First-principles data

Y₂Ag₂Mg₂Ga (space group Cm, monoclinic) by GGA-PBEsol => longitudinal speed of sound in a polycrystal 4.241 km/s, transverse speed of sound in a polycrystal 2.135 km/s, elastic Debye temperature 257.0 K
Ga2AlBAs4 (space group Cm) by GGA-PBEsol => longitudinal speed of sound in a polycrystal 5.508 km/s, transverse speed of sound in a polycrystal 3.222 km/s, elastic Debye temperature 390.6 K
TiRuFeGe (space group F-43m, cubic) by PET-OMat-S (machine-learned potential) => longitudinal speed of sound in a polycrystal 6.458 km/s, transverse speed of sound in a polycrystal 3.565 km/s, elastic Debye temperature 500.6 K
MgZn₃S₂TeSe (space group Pm, monoclinic) by GGA-PBEsol => longitudinal speed of sound in a polycrystal 4.515 km/s, transverse speed of sound in a polycrystal 2.288 km/s, elastic Debye temperature 269.1 K
Co₄PdNi₃ (space group C2/m, monoclinic) by GGA-PBEsol => longitudinal speed of sound in a polycrystal 6.152 km/s, transverse speed of sound in a polycrystal 3.287 km/s, elastic Debye temperature 491.3 K
Y₂Ni₆B (space group Fm-3m, cubic) by MACE-MPA-0 (machine-learned potential) (remark: doubtful: the cell is unstable against strain in DFT) => longitudinal speed of sound in a polycrystal 4.821 km/s, transverse speed of sound in a polycrystal 2.153 km/s, elastic Debye temperature 303.6 K
Be₃HgTeS₃ (space group R3m, rhombohedral) by GGA-PBEsol => longitudinal speed of sound in a polycrystal 4.873 km/s, transverse speed of sound in a polycrystal 2.633 km/s, elastic Debye temperature 330.5 K
BaCa₃Co₂Na₂N₂ (space group Fmmm, orthorhombic) by GGA-PBEsol => longitudinal speed of sound in a polycrystal 5.063 km/s, transverse speed of sound in a polycrystal 2.843 km/s, elastic Debye temperature 346.1 K
Sr₆AlInO₂ (space group Fm-3m, cubic) by GGA-PBEsol => longitudinal speed of sound in a polycrystal 4.081 km/s, transverse speed of sound in a polycrystal 2.236 km/s, elastic Debye temperature 247.1 K
FeCoPtNi (space group I-4m2, tetragonal) by GGA-PBEsol => longitudinal speed of sound in a polycrystal 5.404 km/s, transverse speed of sound in a polycrystal 2.866 km/s, elastic Debye temperature 417.5 K
dimagnesium carbide (Mg₂C) (space group Fm-3m, cubic) by GGA-PBEsol => longitudinal speed of sound in a polycrystal 9.008 km/s, transverse speed of sound in a polycrystal 5.724 km/s, elastic Debye temperature 791.0 K
ZrAuAl (space group F-43m) by GGA-PBEsol => longitudinal speed of sound in a polycrystal 4.893 km/s, transverse speed of sound in a polycrystal 2.590 km/s, elastic Debye temperature 315.6 K